First-principles data

| Formula | Symmetry | Case | Method | Remark | Total energy with respect to the P3m1 configuration with 25% unlike-atom pairs [meV per atom] |
|---|---|---|---|---|---|
| AlGaN2 | P3m1 | P3m1 order with 38% unlike pairs | LDA | doubtful: it includes the strain energy of another functional's geometry | 0.483 |
| ZnMgSe2 | P6_3mc | P3m1 order with 50% unlike pairs | PBEsol | - | 1.322 |